At the r2SCAN level, a (001)-oriented O9Sc5Sr2 surface (space group C2/m, No. 12) shows a surface energy of 1.2 J/m².
At the r2SCAN level, a (001)-oriented Ca2O3Pd surface (space group Immm, No. 71) shows a surface energy of 1.0 J/m².